compound & symmetry & case & method & result \\
\hline
Eu2(CO3)3 & #5 & Mössbauer signal from 151Eu nuclei & r2SCAN meta-GGA & average Mössbauer isomer shift (IS) referenced to EuF3 0.3 mm/s \\
CsTiCl3 & #12 & - & r²SCAN+U+rVV10 & elastic constant C11 37.1 GPa; elastic constant C12 12.4 GPa; elastic constant C13 8.4 GPa; elastic constant C22 38.0 GPa; elastic constant C23 8.0 GPa; elastic constant C33 49.6 GPa \\
LaY2Ge4 & #71 & - & r2SCAN meta-GGA & incompressibility 76 GPa \\
Ba2CmIrO6 & #225 & - & r2SCAN meta-GGA & atomic volume 15.1 Å^3/atom \\
BiBrCl2 & #8 & - & r²SCAN+rVV10 & hole effective mass along a direction 14° from [10−1] 1.3 mₑ; hole effective mass along a direction 10° from [101] 2.0 mₑ; hole effective mass along the b axis 3.2 mₑ \\
CaPtAs & #109 & - & r2SCAN meta-GGA & plasma energy 3.86 eV; Fermi velocity v_F (rms) 6.41 ×10⁵ m/s; ρ_0 × λ 21.6 ×10⁻¹⁶ Ω m²; ω_p,min 3.42 eV; ħω_p (max) 4.06 eV; ρ_0λ along the best axis 19.0 ×10⁻¹⁶ Ω m² \\
W5Mo3 & P4/mmm & - & r2SCAN meta-GGA & ρλ along the worst axis 9.24 ×10⁻¹⁶ Ω m² \\
Y3NS3 & #14 & - & r2SCAN meta-GGA & mean atoms-in-molecules (AIM) basin volume for Y 14.7 Å^3; mean atoms-in-molecules (AIM) basin volume for N 16.7 Å^3; mean atoms-in-molecules (AIM) basin volume for S 31.7 Å^3 \\